Calculated properties

crystal; space group; case; method; remark; result
SnGe₂SiO₈; P2/m, #10; biaxially strained by +0.5% in the (001) plane; MACE-MPA-0 (machine-learned potential); -; "E_strained − E_unstrained 0.539 meV atom⁻¹; mean biaxial stress (tension positive) 1.714 GPa"
CsCl-type AuCs; Pm3̄m, #221; uniaxial ε_[001] = +2.4%, ε⊥ = 0; PBE+D4; -; "E_strained − E_unstrained 1.530 meV atom⁻¹; longitudinal stress in uniaxial tension (+) or compression (−) 0.495 GPa"
zinc-blende InAs; -; uniaxial ε_[111] = +1.5%, ε⊥ = 0; DFT-LDA; -; "E_strained − E_unstrained 1.715 meV atom⁻¹; longitudinal stress in uniaxial tension (+) or compression (−) 1.570 GPa"
ordered Mg₀.₅Zn₀.₅O; P3m1, #156; biaxially strained by -2.4% in the (0001) plane; PET-OMat-S (machine-learned potential); -; "E_strained − E_unstrained 11.20 meV atom⁻¹; mean biaxial stress (tension positive) -6.144 GPa"
TaRe2S5Se; -; sheet, -1.2% uniaxial strain in its plane, at right angles to a shortest lattice vector; SevenNet-l3i5 (machine-learned potential); -; "E_strained − E_unstrained 0.960 meV atom⁻¹; uniaxial stress (tension positive) -0.828 N/m"
orthorhombic NbPO5; Pnma; -2% uniaxial strain along [100]; PET-OMat-S+D3(BJ) (machine-learned potential); -; "E_strained − E_unstrained 3.181 meV atom⁻¹; longitudinal stress in uniaxial tension (+) or compression (−) -3.333 GPa"
Au₂Pt₃Ag; C2, #5; biaxially strained by +1.6% in the (001) plane; EAM (force field); -; "E_strained − E_unstrained 5.948 meV atom⁻¹; mean biaxial stress (tension positive) 3.618 GPa"
Al₂Ta₃Ti₃C₄; P3̄m1, #164; +4.5% [11̄00]/[0001] shear strain; PET-MAD-S 1.6 (machine-learned potential); -; "E_strained − E_unstrained 12.04 meV atom⁻¹; tangential stress 6.593 GPa"
SrPtZn; Ima2; -1.6% biaxial strain in the (001) plane; SevenNet-l3i5 (machine-learned potential); -; "E_strained − E_unstrained 3.256 meV atom⁻¹; mean biaxial stress (tension positive) -1.430 GPa"
SrHfO3; Pnma; +3.6% biaxial strain in the (001) plane; PET-OMat-S (machine-learned potential); -; "E_strained − E_unstrained 29.92 meV atom⁻¹; mean biaxial stress (tension positive) 9.184 GPa"
ZrBa₂S₄; I4/mmm, #139; (001)-plane biaxial strain: +1%, cell clamped out of plane; GGA-PBEsol; -; "E_strained − E_unstrained 2.394 meV atom⁻¹; mean biaxial stress (tension positive) 1.439 GPa"
ordered In₀.₂₅Ga₀.₇₅Se; P3m1, #156; +2.4% uniaxial strain parallel to [112̄0]; revPBE+D3(BJ); -; "E_strained − E_unstrained 4.099 meV atom⁻¹; longitudinal stress in uniaxial tension (+) or compression (−) 1.652 GPa"
PdCoSi₄; R3̄m, #166; -1% uniaxial strain parallel to [0001]; r²SCAN; -; "E_strained − E_unstrained 0.503 meV atom⁻¹; longitudinal stress in uniaxial tension (+) or compression (−) -1.149 GPa"
Mo₃KS₃; P6₃/m, #176; (0001)-plane biaxial strain: -1.5%, cell clamped out of plane; PET-OMAD-S+D3(BJ) (machine-learned potential); -; "E_strained − E_unstrained 2.176 meV atom⁻¹; mean biaxial stress (tension positive) -1.296 GPa"
hcp Y; P63/mmc; -1.2% biaxial strain in the (0001) plane; PET-OMat-S (machine-learned potential); -; "E_strained − E_unstrained 1.794 meV atom⁻¹; mean biaxial stress (tension positive) -0.734 GPa"
InYSi₂O₇; C2, #5; uniaxial ε_[001] = -3%, ε⊥ = 0; PET-OMat-S (machine-learned potential); -; "E_strained − E_unstrained 6.948 meV atom⁻¹; longitudinal stress in uniaxial tension (+) or compression (−) -5.842 GPa"
GaCuI₄; I4̄, #82; biaxially strained by +1.5% in the (001) plane; GGA-PBE; -; "E_strained − E_unstrained 0.571 meV atom⁻¹; mean biaxial stress (tension positive) 0.078 GPa"
NbP; I4₁md, #109; biaxially strained by +2% in the (001) plane; PET-MAD-S 1.6+D3(BJ) (machine-learned potential); -; "E_strained − E_unstrained 12.23 meV atom⁻¹; mean biaxial stress (tension positive) 6.072 GPa"
In₆As₅Sb; P3m1, #156; (112̄0)-plane biaxial strain: -4.5%, cell clamped out of plane; GGA-PBEsol; -; "E_strained − E_unstrained 50.93 meV atom⁻¹; mean biaxial stress (tension positive) -6.810 GPa"
alpha-Fe₂O₃; -; biaxially strained by +4.5% in the (0001) plane; r²SCAN; doubtful; E_strained − E_unstrained 46.12 meV atom⁻¹
Zn₂MgO₃; Cmc2₁, #36; biaxially strained by +2% in the (010) plane; GGA-PBE; -; "E_strained − E_unstrained 5.354 meV atom⁻¹; mean biaxial stress (tension positive) 3.578 GPa"
InGdN₂; R3̄m, #166; biaxially strained by +3% in the (0001) plane; PET-OMat-S (machine-learned potential); -; "E_strained − E_unstrained 23.80 meV atom⁻¹; mean biaxial stress (tension positive) 8.624 GPa"
NaI; Fm3̄m, #225; biaxially strained by -1.2% in the (001) plane; MACE-MPA-0 (machine-learned potential); -; "E_strained − E_unstrained 1.053 meV atom⁻¹; mean biaxial stress (tension positive) -0.417 GPa"
B1 HfN; -; (111)-plane biaxial strain: +3.6%, cell clamped out of plane; GGA-PBEsol; doubtful; E_strained − E_unstrained 54.32 meV atom⁻¹